Calculated properties

A cobalt dopant on a copper site (Co_Cu) in krutaite (CuSe2) (site fraction 1/8) was studied in r²SCAN (remark: doubtful: it includes the strain energy of another functional's geometry), where its substitution energy equals -0.57 eV.
Within rev-vdW-DF2, a neutral missing arsenic atom (V_As) (next to 1 Al and 3 In) in Al2As5Ga2In [Cm] (30-atom supercell, referenced to the pure elements) (remark: doubtful: it includes the strain energy of another functional's geometry) is found to have a defect formation energy of 1.33 eV.
A neutral missing silicon atom (V_Si) (site 1 of 2) in GeO4Si [Pmmm] (36 atoms per supercell) was studied in GGA-PBEsol, where its mean outward shift of the defect site's first shell of neighbours equals 0.143 Å and its largest shift of a host atom equals 0.204 Å.
Within GGA-PBEsol, the B2FeNi(010) surface [P21/m] (10.6-Å-thick slab) (remark: doubtful) is found to have a surface energy of 3.31 J/m2.
Within GGA-PBE, a neutral hydrogen interstitial defect (H_i) in spinel CdIn2O4 (28-atom supercell, referenced to the pure elements) is found to have a defect formation energy of 0.51 eV.
Pb3Sr2 [P4/mbm] was studied in GGA-PBE, where its energy of formation equals -0.46 eV/atom.
the S4SeZn5(100) surface [Imm2] (7.7-Å-thick slab) was studied in PET-MAD-S 1.6 (machine-learned potential), where its surface energy equals 0.50 J/m2.
A scandium dopant on a tin site (Sc_Sn) in BaO6PbSn2 [I-42m] (site fraction 1/6) was studied in GGA-PBE, where its lattice constant a equals 5.843 Å, its lattice constant c equals 8.406 Å, its mean distance from the doped site to its 6 nearest neighbours equals 2.123 Å and its change in volume per atom equals -0.129 %.
Within vdW-DF-cx, a sheet of Ge2TeSe [Pmc21] (2 layers) (remark: doubtful: the cells may differ in a second way, such as a distortion that only some of them made, so their differences needn't come from the stated change) is found to have a hole mass (harmonic mean over directions) of 0.190 m_e.
Within r²SCAN, the GeNi2Si(110) surface [Pmm2] (4.6-Å-thick slab) (remark: doubtful: it includes the strain energy of another functional's geometry) is found to have a surface energy of 0.94 J/m2.
The (110) surface of CoPd2Ni [Pmm2] (10.6 Å film) was studied in r²SCAN (remark: doubtful: it includes the strain energy of another functional's geometry), where its surface energy equals 1.62 J/m2.
Within LDA (VWN), the L10 NiPt(110) surface (9.6-Å-thick slab) is found to have a density of states within about 0.2 eV of the Fermi level of 1.770 states/eV per atom, a spin polarisation near the Fermi level of -48.92 % and a largest spin moment on one atom of 0.764 μB.
Within GGA-PBE, the (11-20) surface of BeCdSSe [R3m] (5.8 Å film) is found to have an electron affinity of 3.70 eV.
A (101) film of PtS (about 9 Å thick) was studied in optB88-vdW, where its electron affinity equals 5.32 eV.
The (11-20) surface of BaSrF4 [R-3m] (8.6 Å film) was studied in HSE06@PBE, where its calculated band gap equals 7.47 eV.
Within GGA-PBEsol, the Ge3Si2Sn(100) surface [I-4m2] (4.1 Å film with H-terminated surfaces) is found to have a distance between the film's outermost nuclei other than H of 2.135 Å and a shortest distance between two atoms other than H of 2.376 Å.